Simulation summary

r²SCAN run on orthorhombic LaNiO3 in Imma, no. 74 finished: E_form = -2.5 eV per atom
HSE06 run on tetragonal Sc3PdAg2 in P4/mmm, no. 123 (remark: doubtful: it includes the strain energy of another functional's geometry) finished: E_form = -0.5 eV per atom
LAK run on cubic CaPdTe in F-43m, no. 216 finished: E_form = -1.1 eV per atom
OFR2 run on tetragonal Hf2N2O in I4/mmm, no. 139 finished: E_form = -2.4 eV per atom
PET-MAD-S 1.6 (machine-learned potential) run on tetragonal ordered Sc0.5In0.25Al0.25N in P4mm, no. 99 finished: E_form = -1.4 eV per atom
HSE06 run on triclinic WTiZrSnS8 in P-1, no. 2 finished: E_form = -1.0 eV per atom
PBEsol run on Ti3Pd in Pm-3n finished: E_form = -0.4 eV per atom
PET-OMat-S (machine-learned potential) run on B3P2N in P3m1 finished: E_form = -0.3 eV per atom
HSE06 run on trigonal ordered Mo0.5W0.5SeTe in P3m1, no. 156 (remark: doubtful: it includes the strain energy of another functional's geometry) finished: E_form = -0.4 eV per atom
SevenNet-0 (machine-learned potential) run on trigonal NaCaScF6 in P3, no. 143 finished: E_form = -3.6 eV per atom
r²SCAN run on orthorhombic Sn2PbSiO8 in Cmmm, no. 65 finished: E_form = -1.8 eV per atom
LDA run on tetragonal Mg3IrAu2 in P4/mmm, no. 123 (remark: doubtful: it includes the strain energy of another functional's geometry) finished: E_form = -0.5 eV per atom